{"formula": "decomposition of SiClF* to SiCl* + F* over silicon-terminated C54 TiSi2(111) with additional preadsorbed silicon (17.6 atoms/nm²)", "case": "1.36 nm² cell", "xc": "harmonic transition-state theory on RPBE//rev-vdW-DF2", "remark": "the surface itself rearranges; the layer rearranges into a lower form than its reference; an adsorbed state may be short-lived; the layer has a lower arrangement that the search missed; the search may have missed a lower arrangement of the layer", "log10 of the reverse rate constant in s⁻¹ at 300 °C, per site at unit coverages": 5.8}
{"formula": "reaction NH2* + NH* → NH3* + N* on Mo/N-terminated β-Mo2N(001)", "xc": "harmonic transition-state theory on rev-vdW-DF2", "remark": "this method missed its lab check on barriers; the program warned about an electronic state", "log10 of the reverse rate constant in s⁻¹ at 300 °C, per site at unit coverages": 5.6}
{"formula": "reaction Al(CH3)2* + TiCl4* → Al(CH3)2Cl* + TiCl3* on the Al-terminated Al3Ti(110) surface", "xc": "harmonic transition-state theory on optB88-vdW//rev-vdW-DF2", "remark": "the same calculation in rev-vdW-DF2 missed its lab check on barriers; an adsorbate has partly split; further bonds break past the saddle", "log10 of the reverse rate constant in s⁻¹ at 300 °C, per site at unit coverages": 11.4}
{"formula": "the reaction SiH2* → SiH* + H* on Ni(111)", "xc": "harmonic transition-state theory on rev-vdW-DF2", "remark": "this method missed its lab check on barriers", "log10 of the reverse rate constant in s⁻¹ at 300 °C, per site at unit coverages": 10.3}
{"formula": "reaction CuCl* + Zn* → ZnCl* + Cu* on Cu(111)", "xc": "harmonic transition-state theory on r²SCAN+rVV10//rev-vdW-DF2", "remark": "the same calculation in rev-vdW-DF2 missed its lab check on barriers; the saddle is only one stage's, and another may be higher; DFT didn't follow the whole path", "log10 of the reverse rate constant in s⁻¹ at 300 °C, per site at unit coverages": 12.1}
{"formula": "reaction Co(CH2CHCH2)* → Co* + CH2CHCH2* on Co/Si-terminated CoSi(100) precovered with 8.5 SiCl per nm²", "case": "1.17 nm² cell", "xc": "harmonic transition-state theory on optB88-vdW//rev-vdW-DF2", "remark": "the same calculation in rev-vdW-DF2 missed its lab check on clean surfaces' barriers; the layer rearranges into a higher form than its reference, and a lower one may exist; the program warned about an electronic state; an adsorbed state may be short-lived; the search may have missed a lower arrangement of the layer; a lower path may have been missed; no saddle, and the path may rise further", "log10 of the reverse rate constant in s⁻¹ at 300 °C, per site at unit coverages": 7.3}
{"formula": "the reaction SiH2N(CH3)2* → SiHN(CH3)2* + H* on W(110)", "xc": "harmonic transition-state theory on RPBE//rev-vdW-DF2", "log10 of the reverse rate constant in s⁻¹ at 300 °C, per site at unit coverages": 10.6}
{"formula": "the reaction WCl5* → WCl4* + Cl* on Si-terminated tetragonal WSi2(112) precovered with 14.5 Si per nm²", "case": "1.24 nm² cell", "xc": "harmonic transition-state theory on RPBE//rev-vdW-DF2", "remark": "the surface itself rearranges; an adsorbed state may be short-lived; the search may have missed a lower arrangement of the layer", "log10 of the reverse rate constant in s⁻¹ at 300 °C, per site at unit coverages": 2.4}
{"formula": "reaction Al(CH3CH(CH2)CH3)3* → Al(CH3CH(CH2)CH3)2* + CH3CH(CH2)CH3* on Al-terminated Al3Ta(110)", "xc": "harmonic transition-state theory on RPBE//rev-vdW-DF2", "log10 of the reverse rate constant in s⁻¹ at 300 °C, per site at unit coverages": 7.3, "log10 of the reaction probability per incident gas molecule at 300 °C": -11.7}
{"formula": "H-transfer step from adsorbed SiH3F to the Rh(111) surface, SiH3F* → SiH2F* + H*", "xc": "harmonic transition-state theory on rev-vdW-DF2", "remark": "this method missed its lab check on barriers; it probably has a faster way to split; no saddle was found on the path; a reactant or product has no intact minimum; further bonds break past the saddle", "log10 of the reverse rate constant in s⁻¹ at 300 °C, per site at unit coverages": 1.5}
{"formula": "reaction Al(CH3)2(Cp)* → Al(CH3)(Cp)* + CH3* on Al-terminated γ-TiAl(110)", "xc": "harmonic transition-state theory on RPBE//rev-vdW-DF2", "remark": "the saddle has no imaginary mode on a rigid slab", "log10 of the reverse rate constant in s⁻¹ at 300 °C, per site at unit coverages": 9.0, "log10 of the reaction probability per incident gas molecule at 300 °C": -8.0}
{"formula": "the reaction HF* → F* + H* on Si-terminated tetragonal MoSi2(112) precovered with 14.5 F per nm²", "case": "1.24 nm² cell", "xc": "harmonic transition-state theory on optB88-vdW//rev-vdW-DF2", "remark": "the same calculation in rev-vdW-DF2 missed its lab check on clean surfaces' barriers; the surface itself rearranges; the layer has a lower arrangement that the search missed; the layer rearranges into a higher form than its reference, and a lower one may exist; may include a further rebuilding of the surface", "log10 of the reverse rate constant in s⁻¹ at 300 °C, per site at unit coverages": -4.3}
{"formula": "the reaction MoF6* → MoF5* + F* on Mo(110) precovered with 23.2 B per nm²", "case": "1.12 nm² cell", "xc": "harmonic transition-state theory on RPBE//rev-vdW-DF2", "remark": "a ligand has nearly left the adsorbed molecule; only an estimate, as no saddle converged; may be too fast, as any rise to the separated fragments isn't counted", "log10 of the reverse rate constant in s⁻¹ at 300 °C, per site at unit coverages": 5.0}
{"formula": "surface reaction H2(ads) → 2 H(ads) on Ru(10-15) with 2.4 preadsorbed EtCp ligands per nm²", "case": "1.69 nm² cell", "xc": "harmonic transition-state theory on optB88-vdW//rev-vdW-DF2", "remark": "the same calculation in rev-vdW-DF2 missed its lab check on clean surfaces' barriers", "log10 of the reverse rate constant in s⁻¹ at 300 °C, per site at unit coverages": 7.1, "common logarithm of the reaction probability per surface collision from the gas phase at 300 °C, layer blocking not included": -0.4}
{"formula": "Ta(NH)I3* decomposition to TaI3* and NH* over the N-terminated (10-11) facet of epsilon-TaN", "xc": "harmonic transition-state theory on r²SCAN+rVV10//rev-vdW-DF2", "remark": "the same calculation in rev-vdW-DF2 missed its lab check on barriers; only an estimate, as no saddle converged; a reactant or product has no intact minimum", "log10 of the reverse rate constant in s⁻¹ at 300 °C, per site at unit coverages": 3.9}
{"formula": "decomposition of adsorbed SiH2CH3 to adsorbed CH3 and adsorbed SiH2 on the Ir(111) surface", "xc": "harmonic transition-state theory on optB88-vdW//rev-vdW-DF2", "remark": "the same calculation in rev-vdW-DF2 missed its lab check on barriers; only an estimate, as no saddle converged; a reactant or product has no intact minimum", "log10 of the reverse rate constant in s⁻¹ at 300 °C, per site at unit coverages": 6.5}
{"formula": "reaction Co(tmeda)Cl2* + Al(N(CH3)2)2* → Co(tmeda)Cl* + Al(N(CH3)2)2Cl* on Al/Co-terminated CoAl(110)", "case": "tmeda: tetramethylethylenediamine", "xc": "harmonic transition-state theory on RPBE//rev-vdW-DF2", "remark": "close to its periodic image, so may depend on the cell's size; only an estimate, as no saddle converged", "log10 of the reverse rate constant in s⁻¹ at 300 °C, per site at unit coverages": -4.5}
{"formula": "elementary step *PtCl2(CO)2 + *SiI3 → *PtCl(CO)2 + *SiClI3 on the Si-terminated (011) surface of PtSi (b < a < c setting)", "xc": "harmonic transition-state theory on r²SCAN+rVV10//rev-vdW-DF2", "remark": "the same calculation in rev-vdW-DF2 missed its lab check on barriers; a bond is so stretched that an adsorbate may be little more than its pieces; a pose with a barely broken bond is lower; the path may rise further; only an estimate, as no saddle converged", "log10 of the reverse rate constant in s⁻¹ at 300 °C, per site at unit coverages": 13.1}
{"formula": "the reaction Al(C2H5)3I* + ScI2* → Al(C2H5)2I* + Sc(C2H5)I2* on Al/Sc-terminated Al3Sc(111)", "xc": "harmonic transition-state theory on r²SCAN+rVV10//rev-vdW-DF2", "remark": "the same calculation in rev-vdW-DF2 missed its lab check on barriers; an adsorbate has partly split; the saddle is only one stage's, and another may be higher; DFT didn't follow the whole path", "log10 of the reverse rate constant in s⁻¹ at 300 °C, per site at unit coverages": 0.6}
{"formula": "elementary step CH3NH2* + * → CH3* + NH2* on Al-terminated RuAl(100)", "xc": "harmonic transition-state theory on r²SCAN+rVV10//rev-vdW-DF2", "remark": "the same calculation in rev-vdW-DF2 missed its lab check on barriers", "log10 of the reverse rate constant in s⁻¹ at 300 °C, per site at unit coverages": -10.5, "log10 of the reaction probability per incident gas molecule at 300 °C": -8.9}
{"formula": "the reaction AlClI3* → AlClI2* + I* on Al/Ni-terminated NiAl(110)", "xc": "harmonic transition-state theory on optB88-vdW//rev-vdW-DF2", "remark": "the same calculation in rev-vdW-DF2 missed its lab check on barriers; a pose with a barely broken bond is lower; the saddle has no imaginary mode on a rigid slab", "log10 of the reverse rate constant in s⁻¹ at 300 °C, per site at unit coverages": 11.2}
{"formula": "reaction Si3H8* + Cl* → SiH3SiH2SiH2* + HCl* on Ni/Si-terminated NiSi(010) (axes b < a < c)", "xc": "harmonic transition-state theory on RPBE//rev-vdW-DF2", "remark": "a lower minimum than the products' lies just after the saddle", "log10 of the reverse rate constant in s⁻¹ at 300 °C, per site at unit coverages": 7.9}
{"formula": "H elimination from adsorbed cyclo[CH2CH2CH2CHCH] to adsorbed cyclo[CH2CH2CHCHCH] plus adsorbed H on the Si-terminated Mo3Si(110) surface", "xc": "harmonic transition-state theory on RPBE//rev-vdW-DF2", "log10 of the reverse rate constant in s⁻¹ at 300 °C, per site at unit coverages": 8.7, "log10 of the reaction probability per incident gas molecule at 300 °C": -13.6}
{"formula": "the reaction Si2H6* → SiH3SiH2* + H* on Si-terminated ZrSi2(021) (axes c < a < b)", "xc": "harmonic transition-state theory on RPBE//rev-vdW-DF2", "log10 of the reverse rate constant in s⁻¹ at 300 °C, per site at unit coverages": 1.5, "log10 of the reaction probability per incident gas molecule at 300 °C": -7.9}
{"formula": "decomposition of adsorbed Co(CH2CHCH)(CO)3 to adsorbed Co(CO)3 and adsorbed CH2CHCH on the Co(0001) surface", "xc": "harmonic transition-state theory on optB88-vdW//rev-vdW-DF2", "remark": "the same calculation in rev-vdW-DF2 missed its lab check on barriers; a ligand is bound by another atom than usual; the saddle is mainly another motion than the bond's breaking", "log10 of the reverse rate constant in s⁻¹ at 300 °C, per site at unit coverages": 9.7}
{"formula": "the reaction SiH2I* → SiH2* + I* on Si-terminated NbSi2(10-12)", "xc": "harmonic transition-state theory on rev-vdW-DF2", "remark": "this method missed its lab check on barriers; the saddle has no imaginary mode on a rigid slab", "log10 of the reverse rate constant in s⁻¹ at 300 °C, per site at unit coverages": 7.8}
{"formula": "the reaction cyclo[CH(SiI)CHCHCHCH]* → cyclo[CH(Si)CHCHCHCH]* + I* on Si-terminated TaSi2(10-12)", "xc": "harmonic transition-state theory on RPBE//rev-vdW-DF2", "remark": "the surface itself rearranges; the barrier may be too low, as DFT didn't follow the whole path", "log10 of the reverse rate constant in s⁻¹ at 300 °C, per site at unit coverages": 5.3}
{"formula": "elementary step SiCl3CH3* → SiCl2CH3* + Cl* on the Si-terminated (011) surface of IrSi (axes b < a < c)", "xc": "harmonic transition-state theory on RPBE//rev-vdW-DF2", "remark": "further bonds break past the saddle", "log10 of the reverse rate constant in s⁻¹ at 300 °C, per site at unit coverages": -8.2, "log10 of the reaction probability per incident gas molecule at 300 °C": -17.1}
{"formula": "reaction of Al(CH3CH(CH2)CH3)3Cl* with Ir(CO)3* to give Al(CH3CH(CH2)CH3)2Cl* and Ir(CH3CH(CH2)CH3)(CO)3* on the Al/Ir-terminated (110) surface of IrAl", "xc": "harmonic transition-state theory on optB88-vdW//rev-vdW-DF2", "remark": "the same calculation in rev-vdW-DF2 missed its lab check on barriers; an adsorbate has partly split; the barrier may be far too high, as the path may not begin at the reactant's lowest pose; the path may not begin at the reactant's pose", "log10 of the reverse rate constant in s⁻¹ at 300 °C, per site at unit coverages": -8.7}